DFT results

## PtFe2 (space group #139)
GGA-PBEsol results
formation energy: -0.06 eV per atom

## CaSrSbI (space group #47)
LDA results
remark: doubtful
shear modulus (Hill average): 20.95 GPa
Young's modulus (Hill average): 52.71 GPa
Poisson's ratio (Hill average): 0.258
longitudinal speed of sound in a polycrystal: 3.690 km/s
transverse speed of sound in a polycrystal: 2.108 km/s
elastic Debye temperature: 217.1 K

## ordered SrHf0.5Ti0.5O3 (space group #38)
SevenNet-0 (machine-learned potential) results
bulk modulus: 131 GPa

## GaN (space group #187)
GGA-PBEsol results
density: 6.980 g/cm³
mean distance to the nearest neighbour: 2.156 Å
lattice constant a: 2.942 Å
lattice constant c: 2.657 Å
shortest distance from Ga to another atom: 2.156 Å
experimental value: GaN (wurtzite, P63mc): density 6.1 g/cm³ (300 K)

## Nb2PbO6 (space group #146), (0001) in-plane biaxial strain of +1.5%
GGA-PBEsol results
computed smallest direct gap: 2.671 eV

## Hf3Ti3C4 (space group P3m1)
GGA-PBEsol results
density of states within about 0.2 eV of the Fermi level: 0.381 states/eV per atom

## Cu3PAs (space group #187), external pressure of 2 GPa
GGA-PBE results
density of states within about 0.2 eV of the Fermi level: 0.745 states/eV per atom

## ordered GeS0.25Se0.75 (space group #6), uniaxial strain ε = -0.5% along [010]
GGA-PBE results
mean electron effective mass: 0.25 electron masses